We ran HSE06+BSE on LaYTa2O8 (I-4) (remark: doubtful) and found that its EB of the lowest-lying direct exciton is 1.135 eV, its energy of the lowest optically active exciton is 5.428 eV and its index of refraction n at a wavelength of 589 nm accounting for electron-hole attraction is 2.070.

We ran CAM-B3LYP on TeAsI (P21/m) (+1.2% biaxial strain parallel to (100)) and found that its calculated minimum direct band gap is 3.461 eV.

We ran SOGGA on Ti2FeNi9 (P4/mmm) (remark: doubtful: it includes the strain energy of another functional's geometry) and found that its ΔHf is -0.34 eV per atom.

We ran optB88-vdW on FePd2 (Pnma) and found that its net magnetic moment μ is 1.25 μB per atom.

We ran PBEsol+DMFT on SnTaMoS6 (P3m1) (at 3 GPa) and found that its highest long-lived on-site d-electron moment in the paramagnetic (PM) phase is 0.205 μB, its maximum instantaneous local moment of a d shell is 1.835 μB and its quasiparticle mass renormalisation is 1.082.

When MnCoNi14 (Amm2) (-2.4% [010] uniaxial strain) is calculated with r2SCAN, the first-shell Co bond distance (max.) is 2.493 Å and the average strain perpendicular to the loading direction is 0.650 %.

When cesium hexafluoroosmate(V) (R-3m) (+0.5% [1-100] uniaxial strain) is calculated with HSE06, the calculated electronic band gap is 3.65 eV.

We ran PBEsol on CsKCa2P2 (P4mm) and found that its RI at 193 nm is 1.265, its extinction coefficient k at 193 nm is 1.060 and its long-wavelength refractive index n∞ averaged over polarisation directions is 2.416.

We ran PBEsol on ScIn2Se4 (Imma) and found that its ΔHf is -0.86 eV per atom.

When La4AgAuGa4 (Cm) is calculated with PBEsol, the V/N is 24.2 Å^3/atom.

We ran PBEsol+D3 on WZ aluminum arsenide (uniaxially strained by +2% along [0001], zero transverse strain) and found that its directional harmonic mean hole mass ⟨1/mh*⟩⁻¹ is 0.274 m_0, its elastic strain energy is 4.379 meV per atom and its uniaxial stress (tension positive) is 3.001 GPa.

We ran r2SCAN on Y4Ag2ZnGa (R-3m) (+2.25% shear strain between [1-100] and [11-20]) and found that its calculated electronic band gap is 0.00 eV.

We ran r2SCAN on Cr8Co (I4/mmm) (+4.5% biaxial strain parallel to (001), zero out-of-plane strain) (remark: doubtful) and found that its mean nearest-neighbor separation is 2.484 Å, its shortest Cr–neighbor distance in the first coordination shell is 2.483 Å and its first-shell Cr bond distance (max.) is 2.595 Å.

We ran r²SCAN+D3(BJ) on oxygen (P42/mnm) (at 4 GPa) and found that its maximum local spin moment is 0.831 μB.

When B7As3Sb4 (R3) (-1.2% biaxial strain in the (0001) plane) is calculated with r2SCAN, the directional harmonic mean hole mass ⟨1/mh*⟩⁻¹ is 0.222 m_0, the elastic strain energy is 4.713 meV per atom and the avg. in-plane stress (+ = tension) is -3.931 GPa.

When Ge2BiSc3Te8 (Pm) is calculated with rev-vdW-DF2, the ΔHf is -0.69 eV per atom.

When CaAg6Si2 (P4/mmm) is calculated with HSE06, the density of states within about 0.2 eV of the Fermi energy is 0.246 states/eV per atom, the elastic constant C11 is 117.9 GPa, the elastic constant C13 is 71.14 GPa and the elastic constant C44 is 44.58 GPa.

We ran HSE06 on Tl2HgSnS4 (C2) and found that its calculated electronic band gap is 2.32 eV.

We ran MACE-MPA-0 (machine-learned potential) on Pb3Si (Pmma) and found that its Voigt–Reuss–Hill shear modulus is 4.91 GPa, its Hill Young's modulus EH is 14.07 GPa, its Poisson's ratio (Hill) is 0.432, its longitudinal acoustic velocity (polycrystalline average) is 2.340 km/s, its speed of sound (shear waves, polycrystal) is 0.810 km/s and its elastic-constant Debye temperature TD is 83.03 K.

We ran MACE-MPA-0 (machine-learned potential) on TiNi3SiGe (P-6m2) and found that its ΔHf is -0.28 eV per atom.

When VMo2O8 (P-3m1) is calculated with rev-vdW-DF2, the V/N is 14.9 Å^3/atom.

We ran SevenNet-l3i5 (machine-learned potential) on CrNbCN (P4/mmm) (+0.8% biaxial strain parallel to (001)) and found that its elastic strain energy is 2.655 meV per atom and its avg. in-plane stress (+ = tension) is 5.133 GPa.

When HfNiSi3 (P2/m) (-1.6% biaxial strain in the (100) plane) is calculated with PBEsol, the calculated electronic band gap is 0.00 eV.

We ran SevenNet-l3i5 (machine-learned potential) on FeCoSe3 (Cmc21) and found that its bulk modulus B0 is 122 GPa.